First-principles data

Calculations on an As-on-N substitution in rhombohedral Ba4N2F [R-3m, No. 166] (1/8 substitution) with vdW-DF3-opt2 (remark: doubtful: it includes the strain energy of another functional's geometry) yield a substitutional energy of 0.22 eV.

Calculations on a W-on-Sc substitution in tetragonal ScZrRh2 [P4/mmm, No. 123] (1/8 substitution) with r²SCAN+SOC yield a substitutional energy of 2.88 eV.

Calculations on a Pb-on-In substitution in cubic Sc6In2O [Fm-3m, No. 225] (1/8 substitution) with DFT (r2SCAN) yield a substitutional energy of 0.19 eV.

Calculations on a Pb-on-Sb substitution in monoclinic Cu5Sb [C2/m, No. 12] (1/6 substitution) with DFT (r2SCAN) yield a substitutional energy of 0.61 eV.

With DFT (r2SCAN), we obtain for a Ge-on-Al substitution (site 2 of 2) in monoclinic In4GaAl3P8 [Cm, No. 8] (1/6 substitution) a substitutional energy of 2.36 eV.

Calculations on an Ag-on-In substitution (11-fold site) in tetragonal ZrPtIn5 [P4/mmm, No. 123] (1/20 substitution) with rMS-RPBEl (remark: doubtful: it includes the strain energy of another functional's geometry) yield a substitutional energy of -0.36 eV.

With AM05, we obtain for a Hg-on-Al substitution in cubic VAl12 [Im-3, No. 204] (1/24 substitution) (remark: doubtful: it includes the strain energy of another functional's geometry) a substitutional energy of 0.54 eV.

Calculations on Ca substituting for Ba in cubic BaZrO3 [Pm-3m] (1 in 7) with DFT (LDA) (remark: doubtful: it includes the strain energy of another functional's geometry) yield a substitutional energy of 0.96 eV.

With MS-B86bl, we obtain for Se substituting for S (4-fold site) in Rh3S8 [R-3] (1 in 24) (remark: doubtful: it includes the strain energy of another functional's geometry) a substitutional energy of -0.01 eV.

Calculations on a Pt-on-Au substitution (site 1 of 3) in rhombohedral Ba3Au4 [R-3, No. 148] (1/16 substitution) with r²SCAN+SOC (remark: doubtful: it includes the strain energy of another functional's geometry) yield a substitutional energy of -0.14 eV.

Calculations on a Hg-on-Zn substitution in tetragonal MnZnGa2 [P4/mmm, No. 123] (1/8 substitution) with r²SCAN+rVV10 yield a substitutional energy of 0.88 eV.

With optPBE-vdW, we obtain for a Co-on-Ni substitution (next to 3 Ge) in hexagonal La2Ni2GeSi [P-6m2, No. 187] (1/8 substitution) a substitutional energy of 0.56 eV.